Simulation summary

At the GGA-PBEsol level, Cu4AlGa3Se2Te6 (P1) shows an energy relative to the composition-weighted average of Cu2Ga2SeTe3 and Cu2Al2SeTe3 in their Cm forms of 0.703 meV per atom.